Calculated properties

Crystal & Case & Theory & Remark & Result \\
\hline
unsupported 6-cation-layer ZrO$_2$ (001) slab cleaved from the monoclinic P21/c phase & HCl coverage of 2 per 27 Å² on each side & one-shot HSE06 on r2SCAN+rVV10 orbitals and geometries & not checked against measurements; sensitive to the arrangement of H; the k-mesh can miss a band edge & ionization energy averaged over both surfaces 8.80 eV; average electron affinity (EA) of the top and bottom surfaces 4.27 eV; calculated VBM–CBM gap (counting any surface states) 4.54 eV \\
vacuum-separated HfO$_2$ (010) slab containing 6 cation planes and constructed from the non-centrosymmetric orthorhombic structure (space group Pca2_1) & c as the polar axis, uptake of 1 H$_2$O per surface in a 26 Å² cell & r2SCAN+rVV10 & not checked against measurements; sensitive to the arrangement of H; the k-mesh can miss a band edge & ionization energy averaged over both surfaces 6.81 eV; average electron affinity (EA) of the top and bottom surfaces 1.96 eV; calculated VBM–CBM gap (counting any surface states) 4.85 eV \\
vacuum-separated Hf$_{0.5}$Zr$_{0.5}$O$_2$ (010) slab containing 6 cation planes and constructed from the non-centrosymmetric orthorhombic structure (space group Pca2_1) & polar axis c, Hf and Zr in alternate planes, in-plane lattice relaxed, with areas as cut, bare & one-shot HSE06 on r2SCAN+rVV10 orbitals and geometries & this method missed its lab check; the k-mesh can miss a band edge & ionization energy from the bulk VBM averaged over both surfaces 8.57 eV \\
(001)-cut slab of alpha-PbO$_2$-type GeO$_2$ (Pbcn) with 4 cationic layers and vacuum on both sides & orientation given in the axes of a 4.3 × 5.3 × 4.8 Å cell, both faces clean & one-shot HSE06 on r2SCAN+rVV10 orbitals and geometries & this method missed its lab check; it may have no barrier to the lower form; only metastable; the k-mesh can miss a band edge & ionization energy from the bulk VBM averaged over both surfaces 9.53 eV \\
a free-standing (101) film of 6 cation layers cut from anatase (I41/amd) TiO2 & 2×1 cell, bare & one-shot HSE06 on r2SCAN+rVV10 orbitals and geometries & not checked against measurements; the k-mesh can miss a band edge & ionization energy averaged over both surfaces 8.39 eV \\